At the r²SCAN+rVV10 level, monoclinic P21/c HfO2 with 12.5% cation-site Bi doping and 3.12% of O sites vacant for charge compensation (stress-free, one quasi-random Hf28Bi4O62 cell) shows a ⟨Z*⟩ of Bi of 4.38 e, a ⟨Z*⟩ of Hf of 5.18 e and a ⟨Z*⟩ of O of -2.62 e.